Simulation summary

crystal & system & method & remark & activation barrier (from the adsorbed state) [eV] & transition-state energy (relative to the separated reactants) [eV] & reverse barrier (from the adsorbed products) [eV] \\
\hline
amorphous SiO$_2$ with an OH coverage of 4.1 nm⁻² & etch step (*O)3Si(OH) + COF2(g) → (*O)3SiF + COF(OH)(g) (COF2 replacing OH), starting geometry around one Si atom: Si-O bonds of 1.59, 1.61, 1.64 and 1.65 Å, in a cell of 1.45 nm² & ωB97M-V//r2SCAN+rVV10 & r2SCAN+rVV10 missed its lab check on barriers; one patch of a glass that a learned potential made; one site of one small amorphous model; the surface is metastable, as it has a lower form & 1.53 & 1.06 & 2.14 \\